Simulation summary

Q: What does PBEsol give for orthorhombic VZr2CN2 (Imm2, #44)?
A: The near-Fermi-level density of states (DOS, window half-width ≈ 0.2 eV) is 0.496 states/eV per atom, the Voigt–Reuss–Hill shear modulus is 158.0 GPa, the VRH-averaged elastic modulus E is 394.0 GPa, the isotropically averaged Drude plasma energy is 4.721 eV, the bulk resistivity × MFP, directional mean is 10.24 10⁻¹⁶ Ω m² and the νH is 0.247.

Task: estimate the r2SCAN result for trigonal Mn2Hg2SeTe3 (P3m1, #156) (remark: not the ground state).
Answer: lowest zone-center optical phonon frequency (negative if imaginary) 19.42 cm^-1